First-principles data

Calculations on the (311) surface of NbRu2Be (space group Fm-3m) with r2SCAN yield a surface energy σ of 2.76 J/m².
Calculations on LuCu₂O₄ (space group I4₁/a, tetragonal) with r2SCAN yield a density of 8.26 g cm⁻³, a decomposition energy ΔEd (compound minus competing phases) of -65 meV per atom and a cohesive energy (E_coh) of 5.24 eV per atom.
With r2SCAN+rVV10, we obtain for the (001) facet of breyite (calcium metasilicate) an electron affinity Eea calculated with a semilocal XC functional of 1.05 eV and an IE (semilocal DFT) of 6.56 eV.
With r2SCAN, we obtain for ErTi₂Fe₉ (space group R3̄m, rhombohedral) a V/N of 13.8 Å³/atom.
With r2SCAN, we obtain for MnAl₃ (space group P6̄m2, hexagonal) a density of 3.77 g cm⁻³, a decomposition energy ΔEd (compound minus competing phases) of 66 meV per atom, a cohesive energy (E_coh) of 3.66 eV per atom and a DOS(EF) of 0.33 per eV per atom. Experimentally, MnAl3 (phase not stated) has a density of 3.896 g/cm³ (X-ray).
Calculations on the (021) facet of ZrAu₃ (space group Pmmn, orthorhombic) with r2SCAN yield a work function Φ of 4.51 eV.
With the study of a defect (r2SCAN, against HSE06's band edges), we obtain for Ni on Al's site in Cu2Al2Se3S (space group C2) an energy of formation of the defect with the Fermi energy at the gap centre, in the growth limit that favours it of 0.11 eV.
With r2SCAN, we obtain for CoNi₆Cu (space group R3̄m, rhombohedral) a shear modulus of 97 GPa and a Young's modulus (Y) of 252 GPa.
Calculations on CaCdSiSe₄ (space group Ama2, orthorhombic) with r2SCAN+rVV10 yield a density of 4.63 g cm⁻³, a decomposition energy ΔEd (compound minus competing phases) of 16 meV per atom and a cohesive energy (E_coh) of 3.81 eV per atom.
With LDA, we obtain for the (100) facet of CaB₄ (calcium tetraboride) (space group P4/mbm, tetragonal) a work function Φ of 3.87 eV.
Calculations on the (011̄2) facet of Zr₅In₂C₃ (space group R3̄m, rhombohedral) with r2SCAN yield a surface energy σ of 1.81 J/m².
With r2SCAN, we obtain for SrPo (strontium polonide) (space group P1, triclinic) (spin-unpolarized) a formation energy from the elements of -1.67 eV per atom.